Simulation summary

Ag3Au8Sr in Cm, no. 8, Li incorporated on the Ag sublattice (Li_Ag) (next to 3 Ag, 12 Au and 1 Sr), 1 out of 9 | AM05 | electronic DOS in a window of about ±0.4 eV centered on the Fermi energy 0.248 states/eV per atom
Sn6Rh4Ba(0 0 1) surface in I-42m, no. 121, film thickness 9.6 Å | HSE | work function φ 4.33 eV
PdTe2 in P-3m1, Al substituting for Pd, 1 in 9 | HSE | electronic DOS in a window of about ±0.4 eV centered on the Fermi energy 0.347 states/eV per atom
Pd4V3 in P6/mmm, no. 191, neutral vanadium-on-Pd antisite (14-fold site), Pd-rich limit, 28-atom supercell | r²SCAN-L (remark: doubtful: it includes the strain energy of another functional's geometry) | ΔEf 0.84 eV